Simulation summary

HISS + one-dimensional multiphonon theory with HSE06 coupling run on HfO2 in Pca21, La on Hf's site, net spin 3 μB at charge +2 and 2 μB at charge +1 (remark: the same atoms are lower as another defect; the spin is unsure; the carrier changes its orbital on the way; from an extrapolated curve; such values missed their lab check badly, and real capture can be far faster) finished: direct multiphonon capture cross-section at 300 K (hole capture at charge +1) = 5.4e-17 cm²
rev-vdW-DF2 run on HCOOH* → CHOH* + O* on Cp-precovered Rh(111) (1.3 Cp/nm²), supercell area of 1.57 nm² (remark: this method missed its lab check on clean surfaces' barriers) finished: activation barrier from the adsorbed reactant = 0.93 eV, reverse activation barrier from the separately adsorbed products = 0.79 eV
rev-vdW-DF2 run on HCl* → Cl* + H* on Si-terminated NiSi₂(111) with 5.2 Cl/nm² preadsorbed, supercell area of 1.15 nm² (remark: this method missed its lab check on clean surfaces' barriers) finished: activation barrier from the adsorbed reactant = 0.40 eV, reverse activation barrier from the separately adsorbed products = 1.30 eV, energy of the transition state less that on the clean surface, both relative to the gas = 0.01 eV
r²SCAN run on amorphous In-Ga-Zn-O (In:Ga:Zn = 2:3:1), O atom (bonded to 3 In and 1 Zn at 1.97 to 2.36 Å), pristine structure from quench run 6 (remark: such values missed their lab check; a learned potential made the glass) finished: quadrupole coupling C_Q of ¹⁷O = -1.62 MHz, field-gradient asymmetry η = 0.86
r2SCAN+rVV10 on r2SCAN geometries run on one additional Co atom in an amorphous SiO₂ network carrying one OH group per six Si atoms, net charge -1, Fermi energy at midgap, cell average over ground-state sites (remark: not checked against measurements; the glass is a bond-switching model) finished: solution energy (against bulk Co) = 3.69 eV, solution energy (against a free Co atom) = -1.21 eV
HSE06 on r2SCAN geometries run on non-crystalline Ga₂O₃, Ga atom (bonded to 4 O at 1.81 to 1.90 Å), pristine structure from quench run 8 (remark: such values missed their lab check; a learned potential made the glass) finished: quadrupole coupling C_Q of ⁷¹Ga = 22.0 MHz
r2SCAN+rVV10 run on clean Mo(110) surface, C atom (in C10H9Ni; bonded to 2 C, and to 3 Mo of the surface) of reacted NiCp2 (split into C10H9Ni (on Mo) and H (on Mo)), coverage 0.89 × 10¹⁴ cm⁻² (remark: other products may be lower) finished: shortest bond length C-C = 1.43 Å, longest bond length C-C = 1.53 Å, shortest bond length C-Mo (to the surface) = 2.20 Å, longest bond length C-Mo (to the surface) = 2.39 Å, height above the adsorbate-free surface's top heavy atom = 1.7 Å
HSE06-D3(BJ)//r2SCAN+rVV10 run on low-cristobalite SiO₂(101) carrying 4.9 single (Q³) SiOH groups per 100 Å², reaction O-WF5* + Me2NNH2 → O-WF4(NHNMe2)* + HF (co-reactant's ligand exchange; following O-H* + WF6 → O-WF5* + HF; the grafted W is bonded to one O of the surface), cell area 1.63 nm² finished: theoretical gap of the thin slab with its surface states (before the step) = 4.51 eV, highest occupied level of the slab (before the step, relative to vacuum) = -9.41 eV, lowest unoccupied level of the slab (before the step, relative to vacuum) = -4.90 eV, theoretical gap of the thin slab with its surface states (at the transition state) = 4.19 eV, theoretical gap of the thin slab with its surface states (after the step, with any gaseous product gone) = 4.22 eV, highest occupied level of the slab (after the step, with any gaseous product gone, relative to vacuum) = -7.98 eV
LAK on r2SCAN geometries run on amorphous InGaZnO₄ cooled from the melt at 3 K/ps, O atom (bonded to 1 Ga and 3 Zn; 2.91 Å from the defect) at an O vacancy holding one H (charge -1; as H on metal; the missing O was bonded to 2 Ga and 2 Zn; nearest metals Ga at 1.6 Å, Zn at 1.7 Å, Zn at 2.0 Å, Ga at 2.5 Å and Zn at 3.4 Å) (remark: such values missed their lab check; a learned potential made the glass; it may ionize in a larger cell; metals trap two of the electrons, and in HSE06 such forms are almost never as stable as charge +1) finished: quadrupole coupling C_Q of ¹⁷O = -3.42 MHz
LAK on r2SCAN geometries run on amorphous In-Ga-Zn-O (In:Ga:Zn = 3:2:1), Zn atom (bonded to 5 O; 3.63 Å from the defect) at interstitial H (charge -1; as a hydroxyl; nearest metals Ga at 2.5 Å, Ga at 2.6 Å, Ga at 2.6 Å, In at 2.8 Å and In at 2.8 Å) (remark: such values missed their lab check; a learned potential made the glass; it may ionize in a larger cell; metals trap two of the electrons, and in HSE06 such forms are almost never as stable as charge +1; includes a lasting rearrangement of the glass) finished: quadrupole coupling C_Q of ⁶⁷Zn = -11.8 MHz
r2SCAN+rVV10 run on one Br atom on free-standing graphene with a divacancy rebuilt as three pentagons and three heptagons, at its landing site finished: harmonic wavenumber of the guest with the sheet held still (highest mode) = 157 cm-1
r²SCAN run on interstitial Ti in amorphous AlN, net charge +2, Fermi energy at midgap, cell average over ground-state sites (remark: not checked against measurements; a learned potential made the glass) finished: solution energy (against bulk Ti) = 0.40 eV, solution energy (against a free Ti atom) = -4.24 eV
r2SCAN+rVV10 on rev-vdW-DF2 geometries run on bare Al(111) surface, ordered monolayer of the thiol C11H24S (R-SH → RS* + ½ H2, R = undecyl), 4.84 molecules/nm², 1 per cell (remark: not checked against measurements) finished: work function of the uncoated surface = 4.21 eV
r²SCAN run on amorphous In-Ga-Zn-O (In:Ga:Zn = 1:3:2), O atom (bonded to 1 Ga and 2 Zn; 3.14 Å from the defect) at interstitial H (charge -1; as H on metal; nearest metals Zn at 1.8 Å, In at 2.0 Å, Zn at 2.0 Å, Ga at 3.1 Å and Zn at 3.6 Å) (remark: not checked against measurements; a learned potential made the glass; usually not the lowest form at this charge; includes a lasting rearrangement of the glass; without the cell's charged background, about 0.2 eV higher per unit of positive charge; with the core hole its sign may differ) finished: initial-state O 1s binding-energy shift (relative to its element's mean in the defect-free film) = -0.13 eV, initial-state O 1s binding-energy shift (relative to the same atom without the defect) = 0.14 eV
r²SCAN run on monoclinic ZrO₂, pair made of a Sr-for-Zr substitution and a Ti-for-Zr substitution, ground-state configuration in each charge state (remark: the pair may not be bound; the supercell may bias an open shell's anisotropy; not checked against measurements) finished: lowest principal value of the elastic dipole (positive if it expands the crystal) (charge -3, Fermi level at the valence band top) = 9.9 eV, middle principal value of the elastic dipole (positive if it expands the crystal) (charge -3, Fermi level at the valence band top) = 11.7 eV, highest principal value of the elastic dipole (positive if it expands the crystal) (charge -3, Fermi level at the valence band top) = 28.9 eV
RPBE//r2SCAN+rVV10 run on hydroxylated hexagonal La₂O₃(0001) at a coverage of 10.0 OH per nm², reaction O-H* + InMe3 → O-InMe2* + CH4 (first ligand exchange), 1.20 nm² supercell (remark: not checked against measurements; other bonds change too) finished: reaction energy (from the separated reactants to the separated products) = -1.10 eV, reaction energy (from the separated reactants to the adsorbed products, before desorption) = -0.92 eV, desorption energy of the gaseous product = -0.18 eV
r2SCAN-D4/SMD//B3LYP-D4 with no outer waters and a literature proton hydration energy run on the aqueous equilibrium [Pt(C2H3N3)(H2O)3]²⁺ ⇌ [Pt(C2H3N3)(OH)(H2O)2]⁺ + H⁺, ligand, in any protonation state: 1,2,4-triazole (remark: the same calculation in ωB97M-V/SMD missed its lab check; the method's mean absolute error on like measurements is 4.0 log units) finished: pKa at 25 °C = -1.9
PBEsol on r2SCAN+rVV10 geometries run on perovskite SrZrO₃ with 1 Mg and 2 Nb both substituting for Zr per 8 formula units, lowest-energy configuration found, zero stress, space group P1̄, pseudocubic axes with a ≤ b ≤ c (remark: this method missed its lab check) finished: optical permittivity along a = 4.75, optical permittivity along b = 4.72, optical permittivity along c = 4.74
r2SCAN on r2SCAN+rVV10 geometries run on amorphous Si4O5N2, reaction Si-N + H2 → Si-H + H-N of one molecule with one Si-N bond, at the bond with the lowest transition state found (remark: barely checked against measurements; a learned potential made the glass; probably about 0.2 eV too low, to judge by coupled cluster on molecules) finished: activation barrier (from the molecule's lowest state beside the bond) = 0.89 eV
r²SCAN run on a-In-Zn-O (cation ratio In:Zn = 1:1), In atom (bonded to 6 O; to 5 O without the defect; 2.49 Å from the defect) at interstitial H (charge -1; as a hydroxyl; nearest metals Zn at 2.3 Å, In at 2.5 Å, Zn at 2.5 Å, Zn at 2.7 Å and In at 3.0 Å) (remark: such values missed their lab check, which had only other elements; a learned potential made the glass; it may ionize in a larger cell; metals trap two of the electrons, and in HSE06 such forms are almost never as stable as charge +1; includes a lasting rearrangement of the glass) finished: quadrupole coupling C_Q of ¹¹⁵In = 82 MHz, field-gradient asymmetry η = 0.85
DD-PBE0 on HSE06 geometries run on 4H-SiC in P6₃mc, Nb-for-Si substitution, 4H polytype, charge 0, spin 1/2, on the quasi-cubic site of Si, about C1 symmetry, nucleus: Si with 4 C at 1.85 to 1.89 Å, 3.16 Å from the atom with the most spin (remark: not fully relaxed; the isotropic part lacks core polarization) finished: isotropic ²⁹Si hyperfine coupling a = -51.0 MHz, axial ²⁹Si hyperfine coupling b (A∥ = a + 2b) = -2.37 MHz
ωB97M-V/SMD//B3LYP-D4 run on first transition state in the aqueous cleavage of the Si-N bond of Si(CH2SiH3)(OH)2-NHSiH3 (a cluster model of SiCN) by F⁻ with NH4⁺, 3 further explicit waters, etchant at 1 mol/L, its parts already together, associative path; at this point: Si-F forms finished: Si-N Wiberg bond order (bond to the leaving group) = 0.79, intrinsic atomic orbital charge on the central Si = 1.77 e, intrinsic atomic orbital charge on the leaving N = -1.18 e, Si-F Wiberg bond order (forming bond) = 0.12
r2SCAN on r2SCAN+rVV10 geometries run on clean Cu(111) surface, S atom (bonded to 2 C, and to 2 Cu of the surface) of intact adsorbed Et2S, coverage 1.14 × 10¹⁴ cm⁻² finished: Bader charge of S (ground state) = -0.11 e, Bader charge of S (with the core hole, counting its charge) = -0.15 e, adsorbate's gain of Bader electrons with the core hole (which overstates the charge transfer) = 0.67
transition-state theory with Eckart tunneling on CCSD(T)//ωB97X-D3(BJ) run on vapor-phase SiF₂ insertion into a bond of SiH₂I₂ producing SiH₂ISiF₂I (remark: the same calculation in ωB97M-V missed its lab check on rates; may be far slower at low pressure; its basis overbinds saddles with such heavy atoms, so the barrier is probably too low) finished: log10 of the rate constant in cm³ molecule⁻¹ s⁻¹ (100 °C, high-pressure limit) = -23.0, log10 of the rate constant in cm³ molecule⁻¹ s⁻¹ (200 °C, high-pressure limit) = -21.2, log10 of the rate constant in cm³ molecule⁻¹ s⁻¹ (300 °C, high-pressure limit) = -20.0, log10 of the rate constant in cm³ molecule⁻¹ s⁻¹ (400 °C, high-pressure limit) = -19.2
harmonic transition-state theory on r2SCAN+rVV10//rev-vdW-DF2 run on reaction Pt(CH3)3(Cp)* → Pt(cyclo[CCHCHCHCH])(CH3)3* + H* on Si-terminated PtSi(011) (axes b < a < c) precovered with 2.5 H per nm², supercell area of 1.58 nm² (remark: the same calculation in rev-vdW-DF2 missed its lab check on clean surfaces' barriers; any barrier to entering the layer is left out; may be too fast, as any rise to the separated fragments isn't counted) finished: log10 of the reaction probability per collision from the gas (300 °C, if the layer doesn't block it) = -1.3
DD-r2SCAN run on zinc-blende CdTe in F4̄3m, W-for-Cd substitution, ground-state configuration in each charge state (remark: not checked against measurements) finished: relaxation volume (charge +2, Fermi level at the valence band top) = 6.9 Å³, relaxation volume (charge +2, Fermi level at the conduction band bottom) = 33.7 Å³, slope of the formation energy with tensile biaxial strain in the (001) plane (charge +2, Fermi level at the valence band top) = -12 meV/%, slope of the formation energy with tensile strain under uniaxial stress along [110] (charge +2, Fermi level at the valence band top) = -6 meV/%
rev-vdW-DF2 run on CH₂CC on Hf/N-terminated HfN(100) finished: net Bader charge on the adsorbate = -1.20 e, work function change on adsorption (one adsorbate per 1.03 nm²) = 0.57 eV, highest harmonic wavenumber of the adsorbate = 3014 cm-1
r2SCAN with HSE06 band edges run on zinc-blende GeSi, Pd-for-Si substitution (remark: less sure for a partly filled d or f shell) finished: transition level above valence band (+1/0) = 0.27 eV, transition level below conduction band (+1/0) = 0.82 eV
PBE0-D3(BJ)/SMD//B3LYP-D4 run on wet-etch step in which HF in water breaks the Sn-O bond of the SnO₂ cluster model Sn(OH)F₂-OSn(OH)₃, 3 added explicit waters, c(etchant) = 1 mol/L, via initial addition of the new group to the metal (remark: this method missed its lab check; the change with temperature is unreliable; the metal has fewer neighbors than in many solids, so may react far more easily than its film; the metal may hold too few waters; ωB97M-V's barriers on metals are below measured ones; forms with a further bridge, which can be much lower, were left out) finished: log10 of the Eyring rate per bond in s⁻¹ (80 °C, 1 mol/L of etchant) = 4.0
HISS run on normal Si-O bond near the interface of a-SiO₂ on beta-Ga₂O₃(2̄01), 1.7 Å into the amorphous SiO2 from interface 1, total charge 0, reaction: Si-O + a free H atom → Si• + H-O (remark: one path at one site in one model; the bonds that change differ from those named; an end point may not be fully relaxed; a higher saddle may be missing; more than one step, with one saddle converged; not checked against measurements) finished: energy of the transition state relative to the neutral site alone and a free H atom = 1.38 eV
transition-state theory on r2SCAN+rVV10 with PBEsol's prefactor run on a single Ag adatom at an A step (with a square microfacet) of Ru(0001) (remark: this method missed its lab check on barriers; the slab's magnetism may be an artefact) finished: rate per path of descending the step by a hop (25 °C) = 74000 s⁻¹, rate per path of descending the step by a hop (100 °C) = 2.1e+06 s⁻¹, rate per path of descending the step by a hop (250 °C) = 9.5e+07 s⁻¹, rate per path of descending the step by a hop (400 °C) = 7.9e+08 s⁻¹
LC-ωPBE-D3(BJ)/SMD//B3LYP-D4 run on the aqueous cleavage of the Si-O bond of Si(OSiH3)(OH)2-OSiH3 (a cluster model of SiO2) by acid hydrolysis with H3O⁺, 4 further explicit waters, etchant at 1 mol/L, associative path (remark: this method missed its lab check; the change with temperature is unreliable; probably too high, as the hydronium must stay beside the bond) finished: log10 of the Eyring rate per bond in s⁻¹ (80 °C, 1 mol/L of etchant) = -0.6, log10 of the Eyring rate per bond in s⁻¹ (160 °C, 1 mol/L of etchant) = -0.2